Calculations on LiAuSi$_{2}$ (P$\bar{6}$m2) with PET-MAD-S 1.6 (machine-learned potential) yield a formation energy per atom of 0.49 eV/atom.
With PBEsol, we obtain for FrCsBaSrF$_{6}$ (F$\bar{4}$3m) a maximum zone-centre vibrational frequency of the computational cell of 431.4 cm⁻¹.
With PBEsol, we obtain for Ca$_{3}$AlO (Pm$\bar{3}$m) a mean density of states in a window of roughly ±0.2 eV centred on E$_{F}$ of 0.732 states/eV per atom, a direction-averaged Drude plasma frequency of 3.474 eV and a direction-averaged ρλ of 15.55 10⁻¹⁶ Ω m².
Calculations on Rb$_{2}$MnCl$_{5}$Br (I4mm) with r²SCAN yield an electron effective mass of 0.84 m0.
Calculations on Mo$_{2}$Ti$_{3}$Mn (R$\bar{3}$m) with SevenNet-l3i5 (machine-learned potential) yield a formation energy per atom of 0.02 eV/atom.
With RPA@r²SCAN, we obtain for NaSrAlF$_{6}$ (P312) a formation energy per atom of -3.79 eV/atom.
Calculations on Al$_{8}$C$_{2}$S$_{7}$O (Cm) with DD-RSH-CAM yield a calculated bandgap of 3.68 eV.
With r²SCAN, we obtain for Ca$_{2}$Rh$_{3}$Co (R$\bar{3}$m) a ρ of 7.214 g/cm³, a mean NN distance of 2.721 Å, a lattice parameter a of 5.372 Å, a unit-cell edge length c of 12.37 Å and a mean bond length between the Co site and its 6 nearest neighbours of 2.580 Å.